Computed values

Within LC-ωPBE-D3(BJ)/SMD//B3LYP-D4, the Si–O bond-breaking reaction with two HF in aqueous etching of SiO2, modeled by the Si(OSiH3)3-OH cluster (reactants plus 3 explicit H2O, preformed etchant complex conc. 1 M, associative mechanism) (remark: this method missed its lab check) is found to have a ΔGRC relative to isolated reactants (T = 25 °C) of 28.6 kJ/mol, a Gibbs free energy change at 25 °C from the separated reactants to transition state 1 (Si-F bond-forming step) of 71.0 kJ/mol, a ΔG of the first intermediate (adduct) vs. separated reactants at 25 °C of 54.5 kJ/mol, a TS2 free energy vs. free reactants (2 H transfers, 25 °C) of 53.4 kJ/mol, a Gibbs free energy of the second intermediate (adduct) relative to the separated reactants at 25 °C of 37.0 kJ/mol and a ΔG(TS3, Si–O cleavage) vs. separated reactants at 25 °C of 49.5 kJ/mol.
HF2⁻-mediated Si–Ge bond scission in the SiGe model cluster Si(GeH3)3-GeH3 in water (explicit solvation by 3 further H2O, 1 mol dm⁻³ etchant, by an associative mechanism) was studied in r2SCAN-D4/SMD//B3LYP-D4 (remark: this method missed its lab check), where its ΔGRC relative to isolated reactants (T = 25 °C) equals 29.2 kJ/mol, its free energy of activation from the separated reactants to the first transition state at 25 °C (Si–F bond formation with 2 hydrogen transfers) equals 69.4 kJ/mol, its ΔG of the first intermediate (adduct) vs. separated reactants at 25 °C equals 65.1 kJ/mol, its free energy of the second transition state (Si–Ge bond breaking) relative to the isolated reactants at 25 °C equals 104.4 kJ/mol, its G_rel of intermediate 2 after bond scission and attachment of a new group to the center (25 °C, reference: separated reactants) equals 94.0 kJ/mol and its G(product complex) − G(separated reactants) at 25 °C equals -10.8 kJ/mol.